First-principles data

[DFT (PBEsol)] wurtzite AlN doped with 33.3% In on the cation sites, (0001) film at 0% biaxial strain, one quasi-random Al32In16N48 cell, lowest unconstrained path found for polarization reversal in 48 formula units (remark: not checked against measurements): ferroelectric switching barrier = 93.7 meV per formula unit